DFT results

wurtzite InAs (P63mc) by PET-MAD-S 1.6 (machine-learned potential) => shear modulus (Hill average) 26.85 GPa, Young's modulus (Hill average) 69.51 GPa, elastic constant C11 94.27 GPa, elastic constant C12 41.68 GPa, elastic constant C13 30.84 GPa, elastic constant C33 111.7 GPa [experiment: InAs (F-43m): shear modulus 30.5 GPa (isotropic average), Young's modulus 74 GPa]
InBNP (#156) by PBEsol => lowest optical phonon at the zone centre (negative if imaginary) 127.6 cm⁻¹